{"compound": "cubic Y2O3", "space_group": "Ia-3", "system": "Hf on Y's site next to Zr on Y's site, charge 0, on the Y site with 6 O at 2.25 to 2.33 Å, atom: Zr with 5 O at 2.09 to 2.36 Å, part of the defect", "method": "HSE06 ΔSCF on r2SCAN geometries", "remark": "such values missed their lab check, which had only other elements", "ΔE_B(Zr 3d) relative to Zr_Y (q = +1) [eV]": -2.21}
{"compound": "gallium zinc oxide (amorphous, 1 Ga per 5 Zn)", "system": "O atom (bonded to 1 Ga and 2 Zn; 2.71 Å from the defect) at an O vacancy with one H 2.3 Å away (charge -1; as H on metal; the missing O was bonded to 2 Ga and 1 Zn; the metals nearest to the vacant site are Ga at 1.6 Å, Ga at 1.8 Å, Zn at 2.5 Å, Zn at 2.9 Å and Zn at 3.3 Å)", "method": "r²SCAN", "remark": "not checked against measurements; a learned potential made the glass; metals trap two of the electrons, and in HSE06 such forms are almost never as stable as charge +1; without the cell's charged background, about 0.2 eV higher per unit of positive charge; with the core hole its sign may differ", "initial-state chemical shift of the O 1s binding energy from its mean in the defect-free film [eV]": -0.07, "O 1s binding energy shift without final-state effects, relative to the same atom in the absence of the defect [eV]": 0.01}
{"compound": "bare Ta(110)", "system": "ordered monolayer of the sulfonic acid C4H10O3S (R-SO3H → RSO3* + ½ H2, R = butyl), 4.35 molecules per nm², 1 per cell", "method": "optB88-vdW on rev-vdW-DF2 geometries", "remark": "not checked against measurements; noisy by about 0.05 eV", "substrate work function before coating [eV]": 4.99}
{"compound": "Si interstitial defect near the interface between SiO₂ and the underlying Si₃N₄", "system": "6.6 Å deep into amorphous Si₃N₄ (interface 2), Q = +4 bonded to 4 N, Q = -2 bonded to 1 H + 2 N + 1 Si", "method": "HISS", "remark": "one site in one model; a metastable level in HSE06; includes a wider rearrangement of the stack; its rebonding leaves an atom further out short of a bond; the defect moves or rebonds away from this site; not converged with the cell's size; the same calculation in HSE06 missed its lab check", "defect level (+4/+3) above E_V of a-Si₃N₄ [eV]": 1.62}
{"compound": "gaseous As(NMe2)", "system": "name: (dimethylamido)arsenic", "method": "G0W0@ωB97X-D3(BJ)//ωB97X-D3(BJ)", "remark": "not checked against measurements; a ground state's spin is unsure", "vertical ionization energy from occupied level 7 (counted from the HOMO, degenerate levels as one) [eV]": 13.6, "vertical ionization energy from occupied level 8 (counted from the HOMO, degenerate levels as one) [eV]": 14.2, "vertical ionization energy from occupied level 9 (counted from the HOMO, degenerate levels as one) [eV]": 14.8, "vertical ionization energy from occupied level 10 (counted from the HOMO, degenerate levels as one) [eV]": 15.6, "vertical ionization energy from occupied level 11 (counted from the HOMO, degenerate levels as one) [eV]": 15.6, "vertical ionization energy from occupied level 12 (counted from the HOMO, degenerate levels as one) [eV]": 15.9}
{"compound": "Si(001)-(2×1):H surface (termination intact outside the sites involved)", "system": "band of the umbrella of SiH3 bonded to C (one mode per cell) at the reacting site after the step Si2H6(g) → SiH3* + SiH3* (at the two atoms of one dimer (bare Si and bare C)), simulation cell of 2.4 nm²", "method": "r2SCAN+rVV10", "remark": "the product may have lower forms", "harmonic vibrational frequency [cm⁻¹]": 930, "harmonic wavenumber ν̃ of the deuterated analogue (D instead of H) [cm⁻¹]": 679}
{"compound": "alpha-Al2O3", "space_group": "R-3c", "system": "C on Al's site, net spin 2 μB at charge +3 and 1 μB at charge +2", "method": "HISS", "remark": "such values missed their lab check", "vertical PL energy, conduction band electron captured by the defect at q = +3 [eV]": 7.06, "E_opt (vertical), hole photoionization to the valence band from charge +3 [eV]": 2.39}
{"compound": "Si-O bond breaking by F⁻(aq) in SiO₂ modeled as a Si(OH)₂F-OSi(OH)₃ cluster", "system": "1 M etchant, no further explicit water, associative path", "method": "ωB97M-V/SMD//B3LYP-D4", "remark": "this method missed its lab check; with so few waters the separated reactants lie too high, so the etchant seems too reactive", "reactant complex (RC) electronic energy relative to infinitely separated reactants [kJ/mol]": -99.4, "electronic energy of the Si–F bond-forming first transition state with respect to the separated reactants [kJ/mol]": -94.1, "electronic energy of INT (adduct) relative to infinitely separated reactants [kJ/mol]": -121.1, "electronic energy of the second transition state (Si–O bond breaking with hydrogen transfer) with respect to the isolated reactants [kJ/mol]": -51.3, "E_el(product complex) − E_el(separated reactants) [kJ/mol]": -79.0}
{"compound": "zirconium-doped α-Ga₂O₃ (R-3c), 6.25% Ga-site substitution, 2.6×10²¹ cm⁻³", "system": "periodic neutral impurities, r2SCAN lattice of the undoped host, spin-orbit coupling neglected", "method": "LAK on r2SCAN geometries", "remark": "the same calculation in HSE06 missed its lab check; the band is ill-defined, so it's taken as rigid; the Fermi level is uncertain; dopant states pin the Fermi level, so the carrier count is an estimate", "E_F − E_VBM [eV]": 5.757}
{"compound": "cubic gallium arsenide", "system": "Ga–O defect pair (Ga_As–O_As), charge 0, spin 1/2, about C1 symmetry, nucleus: Ga with 3 As at 2.46 to 2.50 Å and 1 Ga at 2.49 Å, 2.49 Å from the atom with the most spin", "method": "DD-PBE0 on HSE06 geometries", "remark": "the isotropic part lacks core polarization", "A_iso(⁶⁹Ga) [MHz]": 263, "b(⁶⁹Ga) (axial hf term, A∥ = a + 2b) [MHz]": 22.2}
{"compound": "ferroelectric orthorhombic hafnium oxide", "system": "Ti–vacancy defect pair (Ti_Hf–V_O), charge -1, spin 1/2, on the O site with 4 Hf at a mean 2.18 Å, about C1 symmetry, nucleus: O with 3 Hf at 2.09 to 2.25 Å and 1 Ti at 2.13 Å, 2.13 Å from the atom with the most spin", "method": "PBEsol on HSE06 geometries", "remark": "the electron may be partly the host's own", "¹⁷O isotropic hyperfine coupling constant [MHz]": 1.90, "anisotropic ¹⁷O hyperfine coupling constant b (A∥ = a + 2b) [MHz]": -2.42, "¹⁷O quadrupole coupling constant [MHz]": -1.14, "N↑ − N↓ in the atom's Voronoi cell [electrons]": 0.028}
{"compound": "hexagonal La2O3", "space_group": "P-3m1", "system": "Al on La's site next to a vacancy of O, charge -1, spin 1/2, on the O site with 4 La at a mean 2.39 Å, about Cs symmetry, nucleus: La with 6 O at 2.38 to 2.84 Å, with the most spin, mean of 2 alike", "method": "HSE06", "N↑ − N↓ in the atom's Voronoi cell [electrons]": 0.169, "N_s↑ − N_s↓ in the atom's PAW sphere [electrons]": 0.002, "local p-channel spin population (PAW-sphere projection) [electrons]": 0.007, "d-orbital spin population in the atom's PAW sphere [electrons]": 0.056, "f-projected spin magnetization within the atom's PAW sphere [electrons]": 0.011}